1. B diffusion along the coincidence-site-lattice interface between Rh(111) and O-terminated α-quartz SiO₂(0001), 13:4 lattice match, 13.9° rotation, strains of -1.5% and -1.5% in SiO₂: RPBE (remark: the same calculation in r2SCAN missed its lab check; an idealized interface) relative energy of substitutional B, referenced to the most stable B state there 0.00 eV